We ran r2SCAN+rVV10 on a metal–ferroelectric–metal stack (P4mm BaTiO$_{3}$ (001) film, NiAl (001) electrodes with Ni termination, short-circuited) (16 cation planes thick, ending in TiO2 below and BaO above, CsCl-type NiAl strained to fit the film, abrupt single-domain model, polarized toward the top interface, planes counted from the interface that the polarization points away from) (remark: not checked against measurements) and found that its density of states at the Fermi level in cation plane 13 is 0.00084 per eV per cation, its density of states at the Fermi level in cation plane 14 is 0.00025 per eV per cation, its density of states at the Fermi level in cation plane 15 is 0.012 per eV per cation and its density of states at the Fermi level in cation plane 16 is 0.024 per eV per cation. We ran r2SCAN+rVV10 on the Pt(001)/P4mm-PbTiO$_{3}$(001)/Pt(001) junction in short circuit (17 cation planes thick, ending in TiO2, fcc Pt strained to fit the film, abrupt single-domain model, with Nb in place of all the outermost cations at its top interface, polarized away from the top interface, planes counted from the interface that the polarization points away from) (remark: not checked against measurements) and found that its density of states at the Fermi level in cation plane 13 is 0.00038 per eV per cation, its density of states at the Fermi level in cation plane 14 is 0.00092 per eV per cation, its density of states at the Fermi level in cation plane 15 is 0.022 per eV per cation, its density of states at the Fermi level in cation plane 16 is 0.033 per eV per cation and its density of states at the Fermi level in cation plane 17 is 0.28 per eV per cation. We ran r2SCAN+rVV10 on the Pt(001)/P4mm-PbZr$_{0.5}$Ti$_{0.5}$O$_{3}$(001)/Pt(001) junction in short circuit (17 cation planes thick, ending in (Zr,Ti)O2, ordered alloy, fcc Pt strained to fit the film, abrupt single-domain model, planes counted from the interface that the polarization points away from) (remark: not checked against measurements) and found that its density of states at the Fermi level in cation plane 13 is 0.00026 per eV per cation, its density of states at the Fermi level in cation plane 14 is 0.00042 per eV per cation, its density of states at the Fermi level in cation plane 15 is 0.0089 per eV per cation, its density of states at the Fermi level in cation plane 16 is 0.022 per eV per cation and its density of states at the Fermi level in cation plane 17 is 0.12 per eV per cation. We ran r2SCAN+rVV10 on the Ir(001)/P4mm-BaTiO$_{3}$(001)/Ir(001) junction in short circuit (16 cation planes thick, ending in TiO2 below and BaO above, fcc Ir strained to fit the film, abrupt single-domain model, polarized away from the top interface, planes counted from the interface that the polarization points away from) (remark: not checked against measurements) and found that its density of states at the Fermi level in cation plane 13 is 0.0040 per eV per cation, its density of states at the Fermi level in cation plane 14 is 0.36 per eV per cation, its density of states at the Fermi level in cation plane 15 is 0.0086 per eV per cation and its density of states at the Fermi level in cation plane 16 is 0.15 per eV per cation. When the Al(001)/P4mm-KNbO$_{3}$(001)/Al(001) junction in short circuit (17 cation planes thick, ending in NbO2, fcc Al strained to fit the film, abrupt single-domain model, planes counted from the interface that the polarization points away from) is calculated with r2SCAN+rVV10 (remark: not checked against measurements), the density of states at the Fermi level in cation plane 13 is 0.27 per eV per cation, the density of states at the Fermi level in cation plane 14 is 0.0038 per eV per cation, the density of states at the Fermi level in cation plane 15 is 0.23 per eV per cation, the density of states at the Fermi level in cation plane 16 is 0.0075 per eV per cation and the density of states at the Fermi level in cation plane 17 is 0.59 per eV per cation. We ran r2SCAN+rVV10 on a SrRuO$_{3}$/t-BaTiO$_{3}$ (P4mm)/SrRuO$_{3}$ (001) junction with RuO$_{2}$-terminated electrodes at zero bias (short circuit) (thickness 17 cation planes, terminated by BaO, in-plane biaxial strain -1%, SrRuO$_{3}$ in the cubic perovskite structure strained to match the ferroelectric, abrupt junctions, single-domain state, plane 1 at the interface that P points away from) (remark: not checked against measurements) and found that its density of states at the Fermi level in cation plane 13 is 1e-05 per eV per cation, its density of states at the Fermi level in cation plane 14 is 0.0014 per eV per cation, its density of states at the Fermi level in cation plane 15 is 0.00070 per eV per cation, its density of states at the Fermi level in cation plane 16 is 0.035 per eV per cation and its density of states at the Fermi level in cation plane 17 is 0.025 per eV per cation. When a SrIrO$_{3}$/t-KNbO$_{3}$ (P4mm)/SrIrO$_{3}$ (001) junction with IrO$_{2}$-terminated electrodes at zero bias (short circuit) (17 cation planes thick, ending in KO, cubic perovskite SrIrO3 strained to fit the film, abrupt single-domain model, planes counted from the interface that the polarization points away from) is calculated with r2SCAN+rVV10 (remark: not checked against measurements), the density of states at the Fermi level in cation plane 13 is 1.4e-05 per eV per cation, the density of states at the Fermi level in cation plane 14 is 0.0010 per eV per cation, the density of states at the Fermi level in cation plane 15 is 0.0014 per eV per cation, the density of states at the Fermi level in cation plane 16 is 0.029 per eV per cation and the density of states at the Fermi level in cation plane 17 is 0.013 per eV per cation. We ran r2SCAN+rVV10 on an MFM capacitor of tetragonal (P4mm) PbTiO$_{3}$ (001) with its TiN(001) top and bottom electrodes shorted (16 cation planes thick, ending in TiO2 below and PbO above, rock-salt TiN strained to fit the film, abrupt single-domain model, polarized toward the top interface, planes counted from the interface that the polarization points away from) (remark: not checked against measurements; the electrode is strained by up to 8.1%) and found that its density of states at the Fermi level in cation plane 13 is 0.52 per eV per cation, its density of states at the Fermi level in cation plane 14 is 0.029 per eV per cation, its density of states at the Fermi level in cation plane 15 is 0.62 per eV per cation and its density of states at the Fermi level in cation plane 16 is 0.34 per eV per cation.